At the rVV10 level, Hf2SnS6 (space group C2/m) shows a hole effective mass (harmonic mean over directions) of 0.641 m_0, a modulus of rigidity (Hill average) of 21.57 GPa, an isotropic Young's modulus in the Voigt–Reuss–Hill (VRH) scheme of 54.17 GPa, a highest Γ-point phonon frequency of the simulation cell of 319.5 1/cm and a Hill-averaged Poisson ratio of 0.256.
At the DFT (PBEsol) level, orthorhombic Ba2GeSe4 (space group #40) shows a lowest Γ-point phonon frequency excluding acoustic modes (imaginary reported as negative) of 29.74 1/cm, a mean clamped-ion dielectric constant of 6.286 and a static refractive index n(0) averaged over directions of 2.507.
At the r²SCAN+SOC level, VNbRh6 (space group P4/mmm) shows a mean atomic volume of 14 A^3/atom.
At the DFT (r2SCAN) level, Ca2AuSn (space group P4/mmm) shows a mean atomic volume of 26 A^3/atom.